Calculated properties

Within HSE, N on O's site near the interface of SiO2 on Si3N4 (1.4 Å into the amorphous SiO2 from interface 2, at a site bonded to 2 Si) (remark: one site in one model; this method missed its lab check) is found to have an E(0/-1) − EV, with EV of amorphous SiO2 of 3.57 eV and a (0/-1) charge transition level below the CBM of amorphous SiO2 of 3.90 eV.
Within HSE, interstitial H near the interface of SiO2 on 4H-SiC(1-100) (1.8 Å into the 4H-SiC from interface 2, bonded to 1 Si at charge +1, bonded to 1 Si at charge -1) (remark: one site in one model; includes a wider rearrangement of the stack; involves a charge that breaks a bond of the interface's own; the defect moves or rebonds away from this site; this method missed its lab check) is found to have an E(0/-1) − EV, with EV of amorphous SiO2 of 4.53 eV and a (0/-1) charge transition level below the CBM of amorphous SiO2 of 2.95 eV.
interstitial oxygen near the SiO2-on-Si0.75Ge0.25(001) interface, Si0.75Ge0.25 strained to Si (d = 1.9 Å into a-SiO2 (interface 1), coordination 1 Ge + 2 Si for charge +1 and 2 Si for charge -2) was studied in HSE (remark: one site in one model; one charge is only metastable; not converged with the cell's size; this method missed its lab check), where its E(-1/-2) − EV, with EV of amorphous SiO2 equals 5.12 eV and its (-1/-2) charge transition level below the CBM of amorphous SiO2 equals 2.36 eV.